Computed values

Within r2SCAN, intermetallic Eu2Sn (space group P63/mmc, hexagonal) is found to have a net magnetic moment μ of 4.7 Bohr magnetons per atom.

Within r2SCAN, MnTi5Se10 (manganese titanium selenide) (space group P-1, triclinic) is found to have a net magnetic moment μ of 0.0 Bohr magnetons per atom.

Cs2CoPd2Se4 (cesium cobalt palladium selenide) (space group Fmmm, orthorhombic) was studied in r2SCAN+rVV10, where its net magnetic moment μ equals 0.0 Bohr magnetons per atom.

Within r2SCAN+rVV10, Na2ReCl6 (sodium rhenium chloride) (space group R-3, rhombohedral) is found to have a net magnetic moment μ of 0.0 Bohr magnetons per atom.

intermetallic Cr2Pd9Sn (space group P4/mmm, tetragonal) was studied in r2SCAN, where its net magnetic moment μ equals 0.0 Bohr magnetons per atom.

intermetallic Ti4AuZn3 (space group Pmma, orthorhombic) was studied in r2SCAN, where its net magnetic moment μ equals 0.5 Bohr magnetons per atom.

SrCaMn2O6 (space group I-42m) was studied in r2SCAN+U, where its net magnetic moment μ equals 0.0 Bohr magnetons per atom.

CsRbNpF6 (cesium rubidium neptunium fluoride) (space group P-31c, trigonal) was studied in r2SCAN+U, where its net magnetic moment μ equals 0.3 Bohr magnetons per atom.

Na3Yb2CrO6 (space group C2/m) was studied in r2SCAN+U, where its net magnetic moment μ equals 0.0 Bohr magnetons per atom.

intermetallic Zr4Co3Rh (space group R-3m, rhombohedral) was studied in r2SCAN, where its net magnetic moment μ equals 0.5 Bohr magnetons per atom.

intermetallic W2Cr3Mn (space group R-3m, rhombohedral) was studied in r2SCAN, where its net magnetic moment μ equals 0.0 Bohr magnetons per atom.

AmO2F2 (space group R-3m, rhombohedral) was studied in r2SCAN+rVV10, where its net magnetic moment μ equals 0.0 Bohr magnetons per atom.

Within r2SCAN, Rb2MnH6 (space group Fm-3m) is found to have a net magnetic moment μ of 0.0 Bohr magnetons per atom.

Within r2SCAN+rVV10, Rb2NaUTe4 (rubidium sodium uranium telluride) (space group P2/m, monoclinic) is found to have a net magnetic moment μ of 0.0 Bohr magnetons per atom.

KPtO2 (potassium platinum oxide) (space group Cmcm, orthorhombic) was studied in r2SCAN, where its net magnetic moment μ equals 0.0 Bohr magnetons per atom.

Within r2SCAN, intermetallic Hf3Co8Pd (space group R3m, rhombohedral) is found to have a net magnetic moment μ of 0.9 Bohr magnetons per atom.